First-principles data

According to HSE06 on r2SCAN geometries, a Ga atom (bonded to 4 O; 3.42 Å from the defect) at an O vacancy (charge +2; the missing O was bonded to 1 In and 3 Zn; nearest metals Zn at 2.0 Å, Zn at 2.1 Å, In at 2.3 Å, Zn at 2.6 Å and In at 3.2 Å) in InGaZnO4 in the amorphous phase (remark: such values missed their lab check; a learned potential made the glass) has a C_Q(⁷¹Ga) of -19.5 MHz.
At the r²SCAN level, a Ga atom (bonded to 4 O; 3.99 Å from the defect) at an O vacancy holding two H (charge 0; as two H on metals; the missing O was bonded to 2 Ga and 1 Zn; nearest metals Ga at 1.7 Å, Zn at 1.9 Å, Ga at 2.9 Å, Zn at 3.4 Å and Zn at 3.6 Å) in amorphous Ga-Zn oxide (Ga:Zn = 1:5) (remark: such values missed their lab check; a learned potential made the glass; includes a lasting rearrangement of the glass) shows a C_Q(⁷¹Ga) of 21.0 MHz and a quadrupolar asymmetry parameter ηQ of 0.84.